DFT results

* MoW3 in Immm, on the lattice of TaW3: r²SCAN average DOS within approximately ±0.2 eV of the Fermi level 0.446 states/eV per atom, ⟨vF⟩ 7.382 10⁵ m/s
* In₆Ir in P4/mmm, No. 123, -3% biaxial strain in the (001) plane: PBEsol average DOS within approximately ±0.2 eV of the Fermi level 0.476 states/eV per atom, mean in-plane stress (negative in compression) -2.205 GPa
* hexagonal rhodium monoboride: vdW-DF3-opt1 average DOS within approximately ±0.2 eV of the Fermi level 0.133 states/eV per atom
* Ni2Ga2Sn in P-3m1: LDA average DOS within approximately ±0.2 eV of the Fermi level 0.265 states/eV per atom
* AlHfSe in P4/nmm, No. 129, on the lattice of HfGaSe: PBEsol average DOS within approximately ±0.2 eV of the Fermi level 0.429 states/eV per atom, unscreened plasma energy averaged over polarisation directions 4.358 eV, unscreened plasma energy in the basal plane 5.129 eV, intraband plasma energy for polarisation parallel to the c axis 2.088 eV, orientationally averaged ρλ figure of merit 16.19 10⁻¹⁶ Ω m², ρλ figure of merit for basal-plane transport 12.91 10⁻¹⁶ Ω m²
* GaInLa in P3m1, No. 156: PBEsol average DOS within approximately ±0.2 eV of the Fermi level 0.537 states/eV per atom, ⟨vF⟩ 4.398 10⁵ m/s, shear modulus (VRH average) 39.65 GPa, polycrystalline Young's modulus (Hill) 97.65 GPa, elastic stiffness coefficient c11 137.4 GPa, elastic stiffness coefficient c12 32.36 GPa
* Ir2PdAl3 in P4/mmm: WC average DOS within approximately ±0.2 eV of the Fermi level 0.188 states/eV per atom
* CuSbS in Pmn2₁, No. 31: r²SCAN average DOS within approximately ±0.2 eV of the Fermi level 0.330 states/eV per atom, unscreened plasma energy averaged over polarisation directions 4.140 eV, orientationally averaged ρλ figure of merit 19.04 10⁻¹⁶ Ω m²
* SnAg₅ in R32, No. 155: HSE03 average DOS within approximately ±0.2 eV of the Fermi level 0.255 states/eV per atom
* Zr2N2Te in P63/mmc, -1% biaxial strain in the (0001) plane: r2SCAN+rVV10 average DOS within approximately ±0.2 eV of the Fermi level 0.097 states/eV per atom, elastic strain energy 3.213 meV/atom, mean in-plane stress (negative in compression) -3.136 GPa
* InCaF₆ in Fm-3m, No. 225: PBEsol average DOS within approximately ±0.2 eV of the Fermi level 1.677 states/eV per atom, shear modulus (VRH average) 13.56 GPa, polycrystalline Young's modulus (Hill) 37.45 GPa, elastic stiffness coefficient c11 123.0 GPa, elastic stiffness coefficient c12 16.92 GPa, elastic stiffness coefficient c44 2.67 GPa
* CrZr₇ in Cmmm, No. 65, on the lattice of Ta7Cr: r²SCAN average DOS within approximately ±0.2 eV of the Fermi level 1.136 states/eV per atom